Calculated properties

PET-OMat-S (machine-learned potential) predicts that Cd5S4Se (space group R3m) has a formation energy per atom of -0.64 eV per atom.
SevenNet-l3i5 (machine-learned potential) predicts that HfZrNb2O8 (space group Pm) (remark: doubtful: it relaxed to a cell whose proportions differ from the given one's by over 8%) has a formation energy per atom of -2.84 eV per atom.
r2SCAN+D3(BJ) predicts that In3GaSe4 (space group No. 156) (remark: doubtful: it includes the strain energy of another functional's geometry) has a formation energy per atom of -0.64 eV per atom.
MS2 gives spinel cobalt(II) chromite (remark: doubtful: it includes the strain energy of another functional's geometry) a formation energy per atom of -2.12 eV per atom. As measured, it has a formation enthalpy of -1432.2 kJ/mol (spinel, 298 K).